Simulation summary

Task: estimate the r2SCAN result for Hg2Pb2SSe3 (space group P3m1, no. 156).
Answer: harmonic average of the effective mass of holes over crystal directions 0.301 m_0

Task: estimate the LDA result for MoRuGe (space group P-6m2).
Answer: mean atomic volume 14.0 Å^3/atom

Q: What does AM05 give for TiIr (space group Pm-3m) (at 12 GPa) (remark: doubtful)?
A: The average electron speed at the Fermi level is 3.034 10⁵ m/s.

Q: What does r2SCAN+rVV10 give for Fe2NbTi3 (space group P4/mmm, no. 123)?
A: The electronic density of states near the Fermi level (within about 0.2 eV) is 0.524 states/eV per atom.

Task: estimate the PBEsol result for TlSrO6Cl (space group P312, no. 149) (remark: doubtful: two programs disagree under PBEsol).
Answer: formation energy per atom -0.58 eV atom⁻¹

Q: What does PET-OMat-S (machine-learned potential) give for RhCoW2 (space group P1, no. 1)?
A: The mean atomic volume is 14.1 Å^3/atom.

Task: estimate the PBEsol result for Zn5MgS6 (space group C222, no. 21) (-2% uniaxial strain along [001]).
Answer: electron effective mass 0.18 m_0

Task: estimate the PBEsol result for a sheet of InI3.
Answer: EA 4.48 eV

Q: What does r2SCAN give for Ti3Co2PdSi3 (space group Cm)?
A: The ⟨d⟩ from the Pd site to its 8 NNs is 2.591 Å.

Task: estimate the r2SCAN result for Nb3TaK4N8 (space group P-4, no. 81).
Answer: harmonic average of the effective mass of holes over crystal directions 0.993 m_0 and median ħω of optical transitions 5.344 eV

Task: estimate the r2SCAN result for GaLuO3 (space group Pm-3m, no. 221).
Answer: formation energy per atom -2.63 eV atom⁻¹

Task: estimate the SOGGA result for Ta2MnRu (space group P4/mmm).
Answer: mean atomic volume 14.6 Å^3/atom

Q: What does r2SCAN+rVV10 give for RuLaSrBaO6 (space group F-43m, no. 216) (remark: not the ground state)?
A: The mean atomic volume is 15.4 Å^3/atom.

Q: What does PBEsol give for MnNiSrGe2 (space group I-4m2, no. 119) (-1.5% biaxial strain in the (110) plane, other dimensions held)?
A: The magnetization M is 0.52 μB per atom.

Q: What does LAK give for PtWS3Te (space group P3m1, no. 156) (remark: doubtful: it includes the strain energy of another functional's geometry)?
A: The formation energy per atom is -0.32 eV atom⁻¹.

Q: What does r2SCAN+rVV10 give for SnMo3S2Se6 (space group P3m1)?
A: The formation energy per atom is -0.57 eV atom⁻¹.

Task: estimate the HSE06+D3(BJ) result for ZrSn2S4Se2 (space group C2/m, no. 12) (remark: doubtful).
Answer: electron effective mass 0.87 m_0

Task: estimate the r2SCAN result for PtGe4 (space group P3121, no. 152).
Answer: electronic density of states near the Fermi level (within about 0.4 eV) 0.238 states/eV per atom, G_VRH 59.56 GPa, isotropic Young's modulus in the Voigt–Reuss–Hill (VRH) scheme 149.9 GPa, elastic stiffness constant C11 181.2 GPa, elastic stiffness constant C12 72.07 GPa and elastic stiffness constant C13 59.61 GPa

Q: What does r2SCAN give for CdZn4SeTe4 (space group Imm2)?
A: The unit cell dimension a is 4.328 Å, the unit-cell edge length b is 21.54 Å, the c lattice constant is 6.127 Å, the theoretical density is 5.601 g/cm3 and the average nearest-neighbor distance ⟨dNN⟩ is 2.592 Å.

Q: What does r2SCAN give for Be2GeSiAs4 (space group P1, no. 1)?
A: The mean atomic volume is 19.4 Å^3/atom.

Task: estimate the r2SCAN result for Al7Ni2Nb2Ta (space group Cm, no. 8) (-1.5% uniaxial strain along [010]).
Answer: mean atomic volume 14.9 Å^3/atom

Q: What does PBEsol give for Sn4CuPd2 (space group R-3m, no. 166) (remark: without LO-TO splitting)?
A: The ω_max(Γ) is 223 cm^-1.

Q: What does HSE06 give for Al6AgCoRu2 (space group Amm2, no. 38) (at 5 GPa)?
A: The electronic density of states near the Fermi level (within about 0.2 eV) is 0.260 states/eV per atom.

Task: estimate the HISS result for rhombohedral BFO (space group R3c, no. 161) (+1% biaxial strain in the (11-20) plane).
Answer: calculated min. direct gap 4.319 eV and largest on-site spin moment 4.144 μB
In experiments on unstrained BiFeO3 (R3c), the ordered moment is 3.8 μB (for Fe, approximate).

Task: estimate the r2SCAN result for Ti3Ni2Pt3Co (space group Imm2, no. 44).
Answer: mean atomic volume 14.7 Å^3/atom

Q: What does Stillinger-Weber (force field) give for ZnHg2Cd3Te6 (space group Cm, no. 8) (-1.5% biaxial strain in the (001) plane)?
A: The energy difference ΔE with respect to the unstrained lattice is 3.546 meV/atom and the average of the two in-plane principal stresses (tension taken as positive) is -1.162 GPa.

Q: What does HSE06 give for Ti3Ca4O10 (space group I4/mmm, no. 139) (at 10 GPa)?
A: The mean atomic volume is 11.2 Å^3/atom.

Task: estimate the SOGGA11 result for tetragonal calcium titanium oxide (space group I4/mcm, no. 140) (+1.5% uniaxial strain along [110], other dimensions held) (remark: doubtful).
Answer: electron effective mass 0.84 m_0

Q: What does MACE-MPA-0 (machine-learned potential) give for Sc4HgP4Te (space group R3m, no. 160) (remark: without LO-TO splitting)?
A: The ω_max(Γ) is 335 cm^-1.

Task: estimate the rVV10 result for COTe (space group R3m, no. 160) (at 0.5 GPa).
Answer: harmonic average of the effective mass of holes over crystal directions 1.297 m_0

Task: estimate the PBEsol result for ZnPb3S2Se2 (space group R3m, no. 160).
Answer: formation energy per atom -0.48 eV atom⁻¹

Task: estimate the r2SCAN result for SnCa2Se4 (space group Cmmm, no. 65).
Answer: calculated energy band gap 0.75 eV